Computed values

Q: What does HSE06, with r2SCAN's spin-orbit correction give for La3BiS6 (space group R-3)?
A: The theoretical photodiode band gap is 2.42 eV.

Q: What does r2SCAN give for Sr2Zr7O16 (space group R-3)?
A: The crystal density is 5.57 g/cm3, the E_hull (compound itself excluded from the hull) is -5 meV atom⁻¹ and the cohesive energy is 7.24 eV/atom.